Simulation summary

Q: What does r2SCAN+SOC give for AlPtTi (P6$_{3}$/mmc)?
A: The near-Fermi-level density of states (DOS, window half-width ≈ 0.2 eV) is 0.617 states/eV per atom.

Q: What does DFT (PBEsol) give for LaInO$_{3}$ (lanthanum indate) (P2$_{1}$/m)?
A: The Debye temperature Θ$_{D}$ from the average sound velocity is 337.9 K.